Calculated properties

At the DFT-PBEsol level, Ti4SbN2S (space group P-6m2) shows an incompressibility of 175 GPa. According to rigid-ion Morse (force field), Ba4Sr2ZrO8 (space group I4/mmm) has an incompressibility of 60 GPa.